Simulation summary

| Compound | Symmetry | Case | Method | Result | experiment |
|---|---|---|---|---|---|
| Zn3SeTe2 | Cm | Ga atom occupying a Zn lattice site (site 5 of 6), 16.7% Ga | r2SCAN | computed widest gap near the Fermi level 1.250 eV; computed gap between filled and empty levels 0.000 eV | - |
| YScSi2O7 | C2 | Ga atom occupying a Si lattice site, 1 in 6 | PBE0 | computed widest gap near the Fermi level 5.336 eV; computed gap between filled and empty levels 1.675 eV; net spin moment of the cell 1 μB; largest spin moment on one atom 0.624 μB | - |
| Zn2HfSnO6 | R3 | neutral Zn vacancy (site 2 of 2), 40-atom cell | r2SCAN | computed widest gap near the Fermi level 3.071 eV; computed gap between filled and empty levels 0.104 eV | - |
| InS | R3m | neutral S monovacancy (site 1 of 2), 28-atom cell | HSE06@PBE | computed widest gap near the Fermi level 1.498 eV; computed gap between filled and empty levels 1.498 eV | undoped InS (β, orthorhombic, Pnnm): band gap 2.07 eV (indirect) |